DFT results

Q: What does rev-vdW-DF2//r2SCAN+rVV10 give for the reaction [C6H6N]* + Mo(C6H6)2 → [C6H6N]Mo(C6H6)* + C6H6 at a full inhibitor layer of aniline (bound by aniline + OH* → C6H6N* + H2O; 4.5 per nm²) on non-crystalline Al$_2$O$_3$ with 7.2 surface OH groups per square nanometer (1.11 nm² surface unit cell) (remark: not checked against measurements; a higher saddle may lie on the way; a structure isn't fully relaxed; from a constrained structure, not a true saddle; one patch of a glass that a learned potential made; the slab has a lower form)?
A: The apparent barrier (transition state vs. separated reactants) is 5.09 eV.

Task: estimate the DFT-HSE06 result for the $\mathrm{Vac_{Ga}}$–$\mathrm{F_{i}}$ center in GaN (charge -1, spin 1/2, about C1 symmetry, nucleus: Ga with 4 N at 1.94 to 1.95 Å, 4.69 Å from the atom with the most spin) (remark: rough, as it's sensitive to the k-mesh; the isotropic part lacks core polarization).
Answer: smallest-magnitude principal value of the ⁶⁹Ga hyperfine tensor 7.83 MHz, intermediate-magnitude principal value of the ⁶⁹Ga hyperfine tensor 7.93 MHz and largest-magnitude principal value of the ⁶⁹Ga hyperfine tensor 14.1 MHz

Q: What does harmonic transition-state theory on rev-vdW-DF2 give for the reaction C2H4* → CH2CH* + H* on Ir(111) precovered with 3.9 CH3C per nm² (1.03 nm² cell) (remark: this method missed its lab check on clean surfaces' barriers; any barrier to entering the layer is left out)?
A: The log10 of the reactive uptake coefficient at 300 °C, excluding site blocking by the layer is 0.0.

Task: estimate the rev-vdW-DF2 result for the band of the rock of CH3 bonded to Si (mixed with the antisymmetric Si-C stretch of CH3 bonded to Si; the 2nd highest in wavenumber of 3 such; 2 modes per cell) at the reacting site after the step O-H* + SiMe3(NMe2) → O-SiMe3* + HNMe2 on dried amorphous SiO$_2$ with strained, exposed Si sites and 1.4 free OH/nm² (1.5 nm² supercell) (remark: such values missed their lab check in r2SCAN+rVV10; one small patch, and a learned potential made the glass; the product may have lower forms).
Answer: harmonic band position averaged over modes with intensities as weights 748 cm^-1